DFT results

* NbCl⁺ formation from gas-phase NbCl2 (e⁻ + NbCl2 → NbCl⁺ + Cl + 2e⁻): B2GP-PLYP-D3(BJ)//ωB97X-D3(BJ) (remark: not checked against measurements) thermochemical threshold energy at 0 K 12.22 eV
* TaCl(OH)⁺ formation from gas-phase TaCl2(OH) (e⁻ + TaCl2(OH) → TaCl(OH)⁺ + Cl + 2e⁻): CCSD(T)//ωB97X-D3(BJ) (remark: not checked against measurements; a ground state's spin is unsure) thermochemical threshold energy at 0 K 12.20 eV
* the gas-phase dissociative ionization e⁻ + GaMe2(PH3) → GaMe(PH3)⁺ + CH3 + 2 e⁻: r2SCAN-D4//ωB97X-D3(BJ) (remark: not checked against measurements) thermochemical threshold energy at 0 K 8.43 eV
* the gas-phase ion-pair formation e⁻ + InFI → InF⁺ + I⁻ + e⁻: r2SCAN-D4//ωB97X-D3(BJ) (remark: not checked against measurements) thermochemical threshold energy at 0 K 7.82 eV
* gas-phase dissociative electron attachment e⁻ + SiH3(StBu) → SiH2(StBu)⁻ + H: B2GP-PLYP-D3(BJ)//ωB97X-D3(BJ) (remark: not checked against measurements) thermochemical threshold energy at 0 K 2.08 eV
* LaCl2⁺ formation from gas-phase LaCl2Br (e⁻ + LaCl2Br → LaCl2⁺ + Br + 2e⁻): r2SCAN-D4//ωB97X-D3(BJ) (remark: not checked against measurements) thermochemical threshold energy at 0 K 10.59 eV
* ionizing collision of an electron with a free PbH4 molecule producing PbH3 + H⁺ + 2e: CCSD(T)//ωB97X-D3(BJ) (remark: not checked against measurements) thermochemical threshold energy at 0 K 16.45 eV
* reaction CF3OCH3(g) + e⁻ → CF3O(g) + CH3⁺(g) + 2e⁻, parent molecule: methyl trifluoromethyl ether: ωB97M-V//ωB97X-D3(BJ) thermochemical threshold energy at 0 K 13.85 eV
* the gas-phase ion-pair formation e⁻ + BCl(OH)2 → BCl(OH)⁺ + OH⁻ + e⁻: PBE0-D3(BJ)//ωB97X-D3(BJ) (remark: not checked against measurements) thermochemical threshold energy at 0 K 11.69 eV
* dissociative electron attachment to gas-phase CoCl(OH) producing CoCl⁻ and OH: CCSD(T)//ωB97X-D3(BJ) (remark: not checked against measurements) thermochemical threshold energy at 0 K 2.83 eV
* the gas-phase dissociative electron attachment e⁻ + Me2SO2 → CH3SO2⁻ + CH3, parent molecule: dimethyl sulfone: ωB97M-V//ωB97X-D3(BJ) (remark: not checked against measurements) thermochemical threshold energy at 0 K 0.55 eV
* gas-phase dissociative ionization e⁻ + SnH2(PMe3) → SnH2 + PMe3⁺ + 2 e⁻: r2SCAN-D4//ωB97X-D3(BJ) (remark: not checked against measurements) thermochemical threshold energy at 0 K 8.84 eV
* gas-phase dissociative electron attachment e⁻ + BBr3(SMe2) → BBr2(SMe2)⁻ (as loosely held pieces) + Br: B2GP-PLYP-D3(BJ)//ωB97X-D3(BJ) (remark: not checked against measurements; a ground state's spin is unsure) thermochemical threshold energy at 0 K 3.25 eV
* gas-phase dissociative ionization e⁻ + MoO2MeCl → MoO2Cl⁺ + CH3 + 2 e⁻: B2GP-PLYP-D3(BJ)//ωB97X-D3(BJ) (remark: not checked against measurements) thermochemical threshold energy at 0 K 12.11 eV
* gas-phase dissociative ionization e⁻ + ZnEt(vinyl) → Zn(vinyl) + C2H5⁺ + 2 e⁻: r2SCAN-D4//ωB97X-D3(BJ) (remark: not checked against measurements) thermochemical threshold energy at 0 K 10.95 eV
* ion-pair production in the gas phase (e + RuCl2Br2 → RuCl2Br⁺ + Br⁻ + e): ωB97M-V//ωB97X-D3(BJ) (remark: not checked against measurements; a ground state's spin is unsure) thermochemical threshold energy at 0 K 8.16 eV
* ion-pair production in the gas phase (e + LaF2 → LaF⁺ + F⁻ + e): PBE0-D3(BJ)//ωB97X-D3(BJ) (remark: not checked against measurements) thermochemical threshold energy at 0 K 8.86 eV
* gas-phase dissociative attachment (e + Si(CF3)3 → CF3⁻ + Si(CF3)2): r2SCAN-D4//ωB97X-D3(BJ) (remark: not checked against measurements) thermochemical threshold energy at 0 K 0.95 eV
* gas-phase ion-pair formation e⁻ + HfF(NMe2) → HfF⁺ + NMe2⁻ + e⁻: CCSD(T)//ωB97X-D3(BJ) (remark: not checked against measurements) thermochemical threshold energy at 0 K 10.70 eV
* ionizing collision of an electron with a free ZnClI molecule producing ZnCl + I⁺ + 2e: PBE0-D3(BJ)//ωB97X-D3(BJ) (remark: not checked against measurements) thermochemical threshold energy at 0 K 13.60 eV
* gas-phase ion-pair formation e⁻ + AlH(iBu) → AlH⁻ + iBu⁺ (rearranged) + e⁻: r2SCAN-D4//ωB97X-D3(BJ) (remark: not checked against measurements) thermochemical threshold energy at 0 K 7.97 eV
* the gas-phase dissociative electron attachment e⁻ + SnFCl → SnF⁻ + Cl: ωB97M-V//ωB97X-D3(BJ) (remark: not checked against measurements) thermochemical threshold energy at 0 K 2.98 eV
* ionizing collision of an electron with a free MnO3Cl molecule producing MnO2Cl + O⁺ + 2e: PBE0-D3(BJ)//ωB97X-D3(BJ) (remark: not checked against measurements; the double hybrid and the other functionals disagree; a ground state's spin is unsure) thermochemical threshold energy at 0 K 16.46 eV
* dissociative electron attachment to gas-phase SbI3 yielding SbI2⁻ + I: ωB97M-V//ωB97X-D3(BJ) (remark: not checked against measurements; a ground state's spin is unsure) thermochemical threshold energy at 0 K -0.20 eV
* gas-phase dissociative ionization e⁻ + GeMe3(OMe) → GeMe2(OMe)⁺ + CH3 + 2 e⁻: B2GP-PLYP-D3(BJ)//ωB97X-D3(BJ) (remark: not checked against measurements) thermochemical threshold energy at 0 K 9.63 eV
* gas-phase ion-pair formation e⁻ + Hf(EtCp)(NMe2)2 → Hf(EtCp)(NMe2)⁺ (rearranged) + NMe2⁻ + e⁻: PBE0-D3(BJ)//ωB97X-D3(BJ) (remark: not checked against measurements) thermochemical threshold energy at 0 K 8.52 eV
* loss of I⁻ from CoI2 on gas-phase electron attachment to leave neutral CoI: B2GP-PLYP-D3(BJ)//ωB97X-D3(BJ) (remark: not checked against measurements) thermochemical threshold energy at 0 K -0.31 eV
* the gas-phase dissociative ionization e⁻ + RuCl2(CO)4 → RuCl(CO)4 + Cl⁺ + 2 e⁻: PBE0-D3(BJ)//ωB97X-D3(BJ) (remark: not checked against measurements) thermochemical threshold energy at 0 K 16.01 eV
* gas-phase dissociative ionization e⁻ + Bi(vinyl)3 → Bi(vinyl)2⁺ + C2H3 + 2 e⁻: CCSD(T)//ωB97X-D3(BJ) (remark: not checked against measurements) thermochemical threshold energy at 0 K 9.41 eV
* the gas-phase dissociative electron attachment e⁻ + EtNH2 → C2H5⁻ + NH2, parent molecule: ethylamine: B2GP-PLYP-D3(BJ)//ωB97X-D3(BJ) (remark: not checked against measurements) thermochemical threshold energy at 0 K 3.82 eV
* ion-pair production in the gas phase (e + SiFClBr → SiClBr⁺ + F⁻ + e): r2SCAN-D4//ωB97X-D3(BJ) (remark: not checked against measurements) thermochemical threshold energy at 0 K 10.75 eV
* WF3⁺ formation from gas-phase WSF3 (e⁻ + WSF3 → WF3⁺ + S + 2e⁻): r2SCAN-D4//ωB97X-D3(BJ) (remark: not checked against measurements; a ground state's spin is unsure) thermochemical threshold energy at 0 K 13.55 eV